Calculated properties

r²SCAN predicts that a (100) slab of SnNi (C2/m, No. 12) (remark: on the first side of (100), next to Ni, at a higher saddle than the lowest, with the bond at 1.76 Å) has a H2S dissociation TS energy (r2SCAN) of -0.07 eV.